Computed values

With r²SCAN+U, we obtain for monoclinic Br6 K2 Pu1 Rb1 in P2₁/c, #14 a plutonium site moment of 4.81 μB.